DFT results

Task: estimate the r2SCAN shifted to the HSE06 gap result for rhombohedral GeO$_{2}$ (space group R32).
Answer: refractive index perpendicular to the c axis at 589 nm 1.53 and refractive index at 589 nm for light polarized along c 1.52
In experiments on GeO2 (quartz type, P3121), the refractive index is 1.697 (single crystal, at 589 nm, in the basal plane). In experiments on GeO2 (α-quartz type, P3121), the refractive index is 1.735 (along c).

Q: What does r2SCAN+rVV10 shifted to the HSE06 gap give for triclinic C$_{16}$H$_{18}$NPS$_{2}$ (space group P$\bar{1}$)?
A: The index of refraction at 589 nm approximately perpendicular to the bc-plane is 1.77, the RI at 589 nm (vibration direction 20° from b) is 1.87 and the refractive index n for 589 nm light polarised at 23° to the c axis is 1.98.

Q: What does r2SCAN+rVV10 shifted to the HSE06 gap give for Fr2NbSCl5 (space group I4mm)?
A: The refractive index perpendicular to the c axis at 589 nm is 1.96 and the refractive index at 589 nm for light polarized along c is 2.19.

Task: estimate the r2SCAN+rVV10 shifted to the HSE06 gap result for orthorhombic Cs$_{2}$NaBi (space group Cmcm).
Answer: refractive index n$_{a}$ at 589 nm 2.70, refractive index along the b axis at 589 nm 4.16 and refractive index at 589 nm for light polarized along c 3.34

Q: What does r2SCAN+rVV10 shifted to the HSE06 gap give for triclinic Li$_{2}$Mg[B$_{6}$O$_{7}$(OH)$_{6}$]$_{2}$·2H$_{2}$O (space group P$\bar{1}$)?
A: The RI at 589 nm (vibration direction 51° from b) is 1.47, the refractive index n for 589 nm light polarised at 35° to the c axis is 1.54 and the index of refraction at 30° to the a-axis for a wavelength of 589 nm is 1.56.

Q: What does r2SCAN shifted to the HSE06 gap give for CaAg2S2 (space group P-3m1)?
A: The refractive index perpendicular to the c axis at 589 nm is 2.67 and the refractive index at 589 nm for light polarized along c is 2.97.

Task: estimate the r2SCAN+rVV10 shifted to the HSE06 gap result for chalcostibite CuSbS2 (space group Pnma).
Answer: refractive index n$_{a}$ at 589 nm 4.04, refractive index along the b axis at 589 nm 3.95 and refractive index at 589 nm for light polarized along c 4.16

Q: What does r2SCAN shifted to the HSE06 gap+SOC give for GaPoCl (space group Pnnm)?
A: The refractive index n$_{a}$ at 589 nm is 3.18, the refractive index along the b axis at 589 nm is 2.69 and the refractive index at 589 nm for light polarized along c is 3.80.

Task: estimate the r2SCAN+U shifted to the HSE06 gap result for Sr2CoRuO6 (space group C2/m).
Answer: refractive index along the b axis at 589 nm 2.67, index of refraction at 3° to the a-axis for a wavelength of 589 nm 2.69 and principal refractive index at 589 nm (axis nearly normal to the ab plane) 3.52

Q: What does r2SCAN shifted to the HSE06 gap give for monoclinic K$_{2}$ZnP$_{4}$O$_{12}$ (space group Cc)?
A: The index of refraction at 3° to the a-axis for a wavelength of 589 nm is 1.57, the principal refractive index at 589 nm (axis nearly normal to the ab plane) is 1.58 and the refractive index along the b axis at 589 nm is 1.58.

Q: What does r2SCAN shifted to the HSE06 gap give for monoclinic CaNb(PO$_{4}$)$_{2}$ (space group C2/m)?
A: The refractive index n for 589 nm light polarised at 19° to the c axis is 1.77, the RI at 589 nm (vibration direction 11° from b) is 1.80 and the index of refraction at 21° to the a-axis for a wavelength of 589 nm is 1.85.

Task: estimate the r2SCAN+rVV10 shifted to the HSE06 gap result for monoclinic Tl$_{2}$Ac$_{2}$NpS$_{6}$ (space group C2/m).
Answer: principal refractive index at 589 nm (axis nearly normal to the ab plane) 2.44, refractive index n$_{a}$ at 589 nm 2.48 and RI at 589 nm (vibration direction 3° from b) 2.54

Q: What does r2SCAN+rVV10 shifted to the HSE06 gap give for triclinic C$_{14}$H$_{16}$F$_{2}$N$_{2}$O$_{3}$ (space group P$\bar{1}$)?
A: The refractive index n for 589 nm light polarised at 37° to the c axis is 1.59, the index of refraction at 50° to the a-axis for a wavelength of 589 nm is 1.71 and the index of refraction at 41° to the a-axis for a wavelength of 589 nm is 1.85.

Task: estimate the r2SCAN+rVV10 shifted to the HSE06 gap result for CsPbErCl6 (space group P312).
Answer: refractive index perpendicular to the c axis at 589 nm 1.76 and refractive index at 589 nm for light polarized along c 1.72

Q: What does r2SCAN+U shifted to the HSE06 gap give for trigonal NiNpMoO$_{6}$ (space group P$\bar{3}$1c)?
A: The refractive index perpendicular to the c axis at 589 nm is 2.90 and the refractive index at 589 nm for light polarized along c is 3.36.

Task: estimate the r2SCAN shifted to the HSE06 gap result for orthorhombic LaSF (space group Pnma).
Answer: refractive index n$_{a}$ at 589 nm 2.17, refractive index along the b axis at 589 nm 2.09 and refractive index at 589 nm for light polarized along c 2.23
In experiments on LaSF (P4/nmm), the refractive index is 2.06 (at 589 nm, middle principal value). In experiments on LaSF (tetragonal, PbFCl type, P4/nmm), the refractive index is 2.06 (least principal value, immersion).